Compound & Symmetry & System & Theory & Remark & Result \\
\hline
L12 SnPt$_{3}$ & - & point defect Li$_{Sn}$, 1 of 8 replaced & optPBE-vdW & - & DOS within ~0.4 eV of E$_{F}$ 0.487 states/eV per atom \\
monoclinic Ni$_{3}$CoRh$_{8}$Mo$_{4}$ & Cm & - & r²SCAN & - & mean separation ⟨d⟩ between cobalt and its 12 closest neighbors 2.654 Å; mean separation ⟨d⟩ between nickel and its 12 closest neighbors 2.655 Å \\
(001)-oriented orthorhombic InBiS$_{3}$ surface & Pnma & 19.5 Å slab & r²SCAN+SOC & - & EA 4.60 eV \\
orthorhombic Ni$_{3}$MnSr$_{2}$Ge$_{4}$ & C222 & - & optPBE-vdW & - & DOS within ~0.4 eV of E$_{F}$ 0.631 states/eV per atom; spin polarization ratio near the Fermi energy 0.70 %; maximum atom-resolved spin moment 3.001 μB \\
triclinic Bi$_{3}$SbO$_{7}$ & P$\bar{1}$ & point defect Mg$_{Bi}$ (6-fold site), 1 of 12 replaced & HSE & - & lattice parameter a 6.625 Å; lattice parameter b 6.938 Å; length of lattice vector c 7.565 Å; average distance from the dopant site to its 6 nearest neighbors 2.321 Å; change in cell volume per atom -2.619 % \\
SrSeO4 & P21/c & Sc substituting for Sr, 1 in 4 & r²SCAN & - & calculated HOMO-LUMO gap 1.351 eV \\
Fe3Ni4 & Immm & (001) surface, 8.7 Å film & PET-OMat-S (machine-learned potential) & - & surface formation energy 2.44 J m-2 \\
ilmenite-type MgGeO$_{3}$ & - & point defect In$_{Mg}$, 1 of 8 replaced & r²SCAN & - & substitution energy 5.52 eV \\
Y2Sb & I4/mmm & Bi substituting for Sb, 1 in 10 & HSE & - & DOS within ~0.4 eV of E$_{F}$ 0.836 states/eV per atom \\
monoclinic CdPbBr$_{2}$I$_{2}$ & C2/m & freestanding sheet, 3 monolayers & r²SCAN+D3(BJ) & - & avg. NN distance r$_{NN}$ 2.923 Å; vertical distance between the top and bottom atoms 16.93 Å; mean interlayer distance 6.661 Å \\
triclinic AlY$_{4}$Cl$_{5}$ & P$\bar{1}$ & - & HSE & - & DOS within ~0.4 eV of E$_{F}$ 0.256 states/eV per atom \\
Ag2MoTe4 & P-42m & - & r²SCAN+rVV10 & doubtful: the gap is so narrow that the bands may be crossed or inverted & calculated energy gap 0.13 eV \\